## orthorhombic PdPt3Ge2 (space group Pmc2_1, #26), neutral missing Pt atom (V_Pt) (site 1 of 3), 24-atom cell, from the pure elements
r2SCAN results
formation energy: 0.74 eV

## orthorhombic InBPAs (space group Pmm2, #25), neutral missing B atom (V_B), 32-atom cell, from the pure elements
PBEsol results
formation energy: -0.38 eV

## tetragonal MgTi2Pd9 (space group P4/mmm, #123), neutral missing Pd atom (V_Pd) (site 3 of 4), 48-atom cell, from the pure elements
rev-vdW-DF2 results
remark: doubtful: it includes the strain energy of another functional's geometry
formation energy: 1.86 eV

## monoclinic In2GaPAs2 (space group Pm, #6), neutral In on the Ga site (In_Ga) (next to 3 As and 1 P), 24-atom cell, from the pure elements
vdW-DF3-opt2 results
remark: doubtful: it includes the strain energy of another functional's geometry
formation energy: 0.22 eV

## trigonal CuSnSb (space group P3m1, #156), neutral native Sn interstitial (Sn_i), 27-atom cell, from the pure elements
r2SCAN+SOC results
remark: doubtful: it includes the strain energy of another functional's geometry
formation energy: -0.13 eV

## rhombohedral Na3GaF6 (space group R-3, #148), neutral native F interstitial (F_i), 30-atom cell, from the pure elements
r2SCAN+rVV10 results
formation energy: 0.62 eV

## rhombohedral ordered Sn0.5Ge0.5In2Se4 (space group R3m, #160), neutral missing Se atom (V_Se) (next to 3 In and 1 Sn), 28-atom cell, from the pure elements
optB88-vdW results
remark: doubtful: it includes the strain energy of another functional's geometry
formation energy: 0.19 eV

## La3ScSn12 (space group P4/mmm), neutral N interstitial, 32-atom cell, from the pure elements
AM05 results
remark: doubtful: it includes the strain energy of another functional's geometry
formation energy: -0.04 eV

## ordered W0.5Mo0.5Se0.5Te1.5, neutral Mo on the W site (Mo_W) in a sheet, 36-atom cell, from the pure elements
r2SCAN+rVV10+SOC results
remark: doubtful: it includes the strain energy of another functional's geometry
formation energy: -0.67 eV

## tetragonal LaZr2NbO8 (space group I-4, #82), neutral Li interstitial (Li_i), 24-atom cell, from the pure elements
r2SCAN results
formation energy: 0.34 eV

## rhombohedral Cd4Zn3Se2Te5 (space group R3m, #160), neutral missing Zn atom (V_Zn) (site 1 of 3), 42-atom cell, from the pure elements
HSE06 results
remark: doubtful: it includes the strain energy of another functional's geometry
formation energy: 3.28 eV

## monoclinic IrPd3Ni4Si8 (space group Cm, #8), neutral C interstitial (C_i), 32-atom cell, from the pure elements
AM05 results
remark: doubtful: it includes the strain energy of another functional's geometry
formation energy: 2.46 eV

## orthorhombic Zr3Ge3N8 (space group Imm2, #44), neutral Li interstitial (Li_i), 28-atom cell, from the pure elements
r2SCAN results
formation energy: -0.67 eV

## Ba3Hf2VO9 (space group P-3m1), neutral O vacancy (next to 2 Hf), 30-atom cell, from the pure elements
PBEsol results
remark: doubtful
formation energy: 5.80 eV

## rhombohedral Be17Ta2 (space group R-3m, #166), neutral missing Ta atom (V_Ta), 38-atom cell, Be-rich
r2SCAN results
formation energy: 1.79 eV

## trigonal ordered Sn0.8Ge0.2Se2 (space group P-3m1, #164), neutral Li interstitial (Li_i), 45-atom cell, from the pure elements
r2SCAN+rVV10 results
remark: doubtful: it includes the strain energy of another functional's geometry
formation energy: -1.76 eV

## tetragonal FrLiMgTe2 (space group I-4m2, #119), neutral missing Li atom (V_Li), 25-atom cell, from the pure elements
r2SCAN results
formation energy: 3.03 eV

## tetragonal Mg3Pd4Al (space group I4/mmm, #139), neutral Pd on the Mg site (Pd_Mg) (14-fold site), 32-atom cell, from the pure elements
mBEEF results
remark: doubtful: it includes the strain energy of another functional's geometry
formation energy: 0.96 eV

## CaZn4Si3 (space group P4/mmm), neutral Si interstitial, 32-atom cell, from the pure elements
r2SCAN+D3(BJ)-ATM results
formation energy: 2.85 eV

## orthorhombic ScMnAl (space group Imma, #74), neutral Sc on the Mn site (Sc_Mn), 36-atom cell, from the pure elements
PBEsol results
remark: doubtful: the cells may be in different spin or electronic states, so their differences needn't come from the stated change
formation energy: 0.51 eV

## monoclinic NbMo3As6 (space group Cm, #8), neutral missing As atom (V_As) (site 4 of 6), 30-atom cell, from the pure elements
r2SCAN results
formation energy: 2.96 eV

## tetragonal HfZrCN (space group P4mm, #99), neutral N on the C site (N_C) (next to 4 Hf and 2 Zr), 48-atom cell, from the pure elements
r2SCAN results
formation energy: -1.72 eV

## orthorhombic Sc4Sb3Se (space group Cmmm, #65), neutral H interstitial (H_i), 32-atom cell, from the pure elements
PBEsol results
formation energy: 0.47 eV

## cubic Na16Ba6N (space group Im-3m, #229), neutral Ba on the Na site (Ba_Na) (8-fold site), 46-atom cell, from the pure elements
MACE-MPA-0 (machine-learned potential) results
formation energy: 0.34 eV

## monoclinic Ni2Zr3Ge4 (space group C2/m, #12), neutral missing Zr atom (V_Zr) (8-fold site), 27-atom cell, from the pure elements
r2SCAN results
formation energy: 2.47 eV

## Sn2Ge2SSe7 (space group Pm), neutral Se-on-Sn antisite (next to 1 S and 5 Se), 24-atom cell, from the pure elements
LDA results
remark: doubtful: it includes the strain energy of another functional's geometry
formation energy: 1.42 eV

## trigonal Sr2NiCu3Si2 (space group P3m1, #156), neutral Si on the Cu site (Si_Cu) (site 1 of 3), 32-atom cell, from the pure elements
r2SCAN results
formation energy: 0.35 eV

## Sc3Ag4Ge2 (space group P31m), neutral Ag vacancy (12-fold site), 27-atom cell, from the pure elements
PET-MAD-S 1.6 (machine-learned potential) results
formation energy: 0.25 eV

## YSc2AlN4 (space group R-3m), neutral Al-on-Y antisite, 32-atom cell, from the pure elements
LDA results
remark: doubtful: it includes the strain energy of another functional's geometry
formation energy: 2.22 eV

## tetragonal Mg2AuAg (space group P4/mmm, #123), neutral Mg on the Au site (Mg_Au), 32-atom cell, from the pure elements
PBEsol results
formation energy: 1.13 eV

## hexagonal Ti4SiC2Sb (space group P-6m2, #187), neutral Sb on the Ti site (Sb_Ti) (site 1 of 2), 32-atom cell, from the pure elements
HSE06 results
remark: doubtful: it includes the strain energy of another functional's geometry
formation energy: 5.36 eV

## trigonal Mo3MnGa2C2 (space group P3m1, #156), neutral N interstitial (N_i), 32-atom cell, from the pure elements
PBEsol results
formation energy: 0.65 eV